DFT results

- clean Mo(110), band of the C-H stretch of CH3 bonded to three Mo (the higher in wavenumber of 2 such; one mode per cell) at the reacting site after the step Pt(MeCp)Me3 → Pt(MeCp)Me2* + Me*, 1.1 nm² supercell: DFT (PBEsol) (remark: such values missed their lab check in r2SCAN+rVV10; other bonds also changed, which the equation doesn't show; the product may have lower forms) harmonic frequency ω 2750 cm^-1
- bare Ru(0001), band of the C-H stretch of CH bonded to two C and N (2 modes per cell) at the reacting site after the step SiH3(NiPr2) → SiH3* + NiPr2*, 1.0 nm² cell: rev-vdW-DF2 (remark: such values missed their lab check in r2SCAN+rVV10; the product may have lower forms) intensity-weighted mean harmonic frequency 2605 cm^-1
- α-quartz GeO2 (space group P3121), N on O's site next to P on Ge's site, charge 0, C1 symmetry, local vibrational mode: the 4th highest of 7, in a phonon gap: DFT (r2SCAN) (remark: its lab check passed, but had no case like this) harmonic frequency ω 669 cm^-1, harmonic vibrational frequency with the defect's ¹⁴N replaced by ¹⁵N 668 cm^-1
- α-cristobalite SiO2(101) with a single-silanol density of 4.9 nm⁻², band of the Si-O stretch of O bonded to Si and Zr (mixed with the Zr-O stretch of O bonded to Si and Zr; one mode per cell) at the reacting site after the step O-SiMe3* + ZrCl4 → O-ZrCl3* + SiMe3Cl (earlier: SiMe3(NMe2) binds at O-H and loses NMe2 as HNMe2), 1.6 nm² supercell: r2SCAN+rVV10 (remark: such values missed their lab check in r2SCAN+rVV10; the product may have lower forms) harmonic frequency ω 1008 cm^-1, harmonic frequency with H replaced by D 1010 cm^-1
- amorphous InGaZnO4 with 6.9 OH per nm², band of the Si-H stretch of SiH2 bonded to N and O (the lower in wavenumber of 2 such; one mode per cell) at the reacting site before the step O-H* + O-SiH2(NEt2)* → (O)2SiH2* + HNEt2 (earlier: SiH2(NEt2)2 binds at O-H and loses NEt2 as HNEt2), 1.2 nm² cell: r2SCAN+rVV10 (remark: such values missed their lab check in r2SCAN+rVV10; one small patch, and a learned potential made the glass) harmonic frequency ω 2127 cm^-1, anharmonic wavenumber estimated from a Morse potential 2048 cm^-1, harmonic frequency with H replaced by D 1527 cm^-1
- ferroelectric orthorhombic HfO2, Sc-on-Hf substitution adjacent to interstitial H, charge 0, C1 symmetry, local vibrational mode: the highest of 3, mainly a stretch of O-H: RPBE at r2SCAN's lattice harmonic frequency ω 3533 cm^-1
- β-Si3N4(0001) with 6.0 NH2 and 6.0 NH per nm², band of the bend of NH bonded to two Si (the higher in wavenumber of 2 such; 3 modes per cell) at the reacting site before the step N-H* + HfBr4 → N-HfBr3* + HBr, 1.5 nm² cell: DFT (PBEsol) (remark: such values missed their lab check in r2SCAN+rVV10) intensity-weighted mean harmonic frequency 1191 cm^-1
- wurtzite GaN (space group P63mc), Be on Ga's site next to F on N's site, charge +1, Cs symmetry, local vibrational mode: the 3rd highest of 5, in a phonon gap: PBEsol at r2SCAN's lattice (remark: its lab check passed, but had no case like this) harmonic frequency ω 450 cm^-1